Computed values

At the GGA-PBEsol level, Fe3Ir (space group P6_3/mmc) (biaxially strained by +3% in the (0001) plane) shows a mean atomic volume of 11.4 Å³/atom.
At the r2SCAN+D3(BJ) level, Ti2S3Te (space group P3m1) shows a mean atomic volume of 21.0 Å³/atom.
At the MACE-MPA-0 (machine-learned potential) level, Fe7Ga (space group I4/mmm) shows a mean atomic volume of 12.1 Å³/atom.
According to SevenNet-0 (machine-learned potential), Co9Cu5 (space group Amm2) (biaxially strained by +2.4% in the (001) plane) has a mean atomic volume of 11.4 Å³/atom.